compound  space group  case  functional  remark  result
CsRbCd2P2  P4mm  +0.8% biaxial strain in the (001) plane  r²SCAN+D4+SOC  -  energy relative to the unstrained cell 0.740 meV/atom; mean in-plane stress, positive in tension 0.505 GPa
rhombohedral LaFeO3  R-3c  -3% uniaxial strain along [0001]  DFT-PBEsol  doubtful  energy relative to the unstrained cell 6.953 meV/atom; uniaxial stress, positive in tension -6.667 GPa
RbLiWO4  I-4  -1.2% uniaxial strain parallel to [001]  DFT-PBEsol  -  energy relative to the unstrained cell 0.154 meV/atom; uniaxial stress, positive in tension -0.227 GPa
ordered MoS0.5SeTe0.5  Pm  +2% biaxial strain parallel to (001)  DFT (LDA)  -  energy relative to the unstrained cell 10.23 meV/atom; mean in-plane stress, positive in tension 4.122 GPa
α-Ga2O3  R-3c  +1.5% uniaxial strain along [1-100]  PET-OMat-S (machine-learned potential)  -  energy relative to the unstrained cell 1.743 meV/atom; uniaxial stress, positive in tension 3.665 GPa
ordered InP0.5As0.5  R3m  +3% biaxial strain parallel to (0001), zero out-of-plane strain  MS1  -  energy relative to the unstrained cell 20.21 meV/atom; mean in-plane stress, positive in tension 3.735 GPa
Ga2S2Te  I41md  +1.5% biaxial strain in the (110) plane  DFT-r2SCAN  -  energy relative to the unstrained cell 2.064 meV/atom; mean in-plane stress, positive in tension 0.829 GPa
ordered Mg0.25Cd0.75Se0.25Te0.75  Pmm2  +2% uniaxial strain parallel to [010]  optPBE-vdW  -  energy relative to the unstrained cell 1.463 meV/atom; uniaxial stress, positive in tension 0.715 GPa